Crystal, Symmetry, Case, Theory, Remark, Result
TiAlN2, I4_1/amd, "nitrogen-vacancy-assisted migration of nitrogen-site indium, an ordered alloy", optB86b-vdW on r2SCAN geometries, the same calculation in r2SCAN missed its lab check; an upper bound; diffusion in real samples may be far faster, activation energy of diffusion with equilibrium vacancies (against N2) 5.91 eV
amorphous indium-zinc oxide (1:5 In:Zn), -, "In atom (bonded to 5 O at 2.07 to 2.26 Å), defect-free, quenched sample 6", r2SCAN with semicore states, "such values missed their lab check, which had only other elements; a learned potential made the glass", quadrupole coupling C_Q of ¹¹⁵In -169 MHz
gas-phase dissociation Ga(OH)(Me-amd)2⁺ → Ga(OH)(Me-amd) + Me-amd⁺ (rearranged), -, "Me-amd: N,N'-dimethylacetamidinato", ωB97M-V//ωB97X-D3(BJ), not checked against measurements, dissociation energy at 0 K 4.88 eV
the aqueous cleavage of the Si-O bond of Si(CH2CH2CF3)(CH3)2-OSiH3 (a cluster model of a silylated oxide or low-k film) by water, -, "3 further explicit waters, in pure water, associative path", PBE0-D3(BJ)/SMD//B3LYP-D4, this method missed its lab check; the change with temperature is unreliable, "log10 of the Eyring rate per bond in s⁻¹ (80 °C, in pure water) -10.8; log10 of the Eyring rate per bond in s⁻¹ (160 °C, in pure water) -8.1"
amorphous In-Ga-Zn-O (In:Ga:Zn = 1:3:2), -, "O atom (bonded to 1 In, 2 Ga and 1 Zn at 1.98 to 2.14 Å), defect-free, quenched sample 6", r2SCAN with semicore states, such values missed their lab check; a learned potential made the glass, quadrupole coupling C_Q of ¹⁷O -1.16 MHz
ZrO2 (polar orthorhombic Pca2₁) doped with La on 6.25% of the cation sublattice and charge-balanced by vacancies on 1.56% of O sites, -, "(111) film at -2% biaxial strain, one quasi-random Zr30La2O63 cell, uniform polarization reversal with the polar and spacer layers swapping roles", HSE06 on r2SCAN+rVV10 geometries, not checked against measurements, switching barrier 37.8 meV per formula unit
amorphous In-Ga-Zn-O (In:Ga:Zn = 2:3:1), -, "H atom (of a hydroxyl; nearest O at 0.990 and 1.67 Å; its O has Ga at 1.89 Å (which has 5 O), In at 2.10 Å (6 O), Zn at 2.27 Å (5 O)) at interstitial H (charge +1; as a hydroxyl; nearest metals Ga at 2.4 Å, Ga at 2.5 Å, Ga at 2.6 Å, In at 2.8 Å and Zn at 2.8 Å)", LAK on r2SCAN geometries, "such values missed their lab check, which had only other elements; a learned potential made the glass", quadrupole coupling C_Q of ²H 0.208 MHz; field-gradient asymmetry η 0.05
Zn(C2H5)2(ads) → Zn(C2H5)(ads) + C2H5(ads) on Mo(110) at an acac precoverage of 2.3 nm⁻², -, "1.75 nm² cell, acac: acetylacetonate", optB88-vdW//rev-vdW-DF2, the same calculation in rev-vdW-DF2 missed its lab check on clean surfaces' barriers; it may split as it lands; the layer has a lower arrangement that the search missed, activation barrier from the adsorbed reactant 0.12 eV
LiF, Fm-3m, "in tension along [110], other stresses relaxed", DFT (r2SCAN), past the first instability in r2SCAN, stiffness of the softest long-wavelength acoustic wave (at 15% tensile strain) 4.4 GPa; stiffness of the softest long-wavelength acoustic wave (at 22.5% tensile strain) -7.3 GPa
Ge(111) with a single hydrogen atom chemisorbed on each first-layer germanium atom, -, "etch step (*Ge)SiBr3 + H2O(g) → *GeH + SiBr3(OH)(g) (H2O breaking the last Si-Ge back bond), 1.25 nm² cell", r2SCAN+rVV10, "its k-points omit Γ, so the gap may be too wide", "lowest unoccupied level of the slab (after the step, with any gaseous product gone, relative to vacuum) -3.20 eV"
"NiSi(010) surface step CH3CH2CH2N(CH3)CH3(ad) → CH3CHCH2N(CH3)CH3(ad) + H(ad) (Ni/Si-terminated, cell edges b < a < c)", -, -, harmonic transition-state theory on optB88-vdW//rev-vdW-DF2, the same calculation in rev-vdW-DF2 missed its lab check on barriers, "log10 of the forward rate constant in s⁻¹ (200 °C) 2.5; log10 of the forward rate constant in s⁻¹ (300 °C) 4.1; log10 of the forward rate constant in s⁻¹ (400 °C) 5.3; log10 of the backward rate constant in s⁻¹ (300 °C, per site at unit coverages) -0.9; log10 of the reaction probability per collision from the gas (300 °C) -2.8"
the reaction HCOOH* → CHOH* + O* on Ru(0001) precovered with 5.9 CH3 per nm², -, 1.02 nm² cell, harmonic transition-state theory on optB88-vdW//rev-vdW-DF2, the same calculation in rev-vdW-DF2 missed its lab check on clean surfaces' barriers; any barrier to entering the layer is left out, "log10 of the reaction probability per collision from the gas (300 °C, if the layer doesn't block it) -5.6"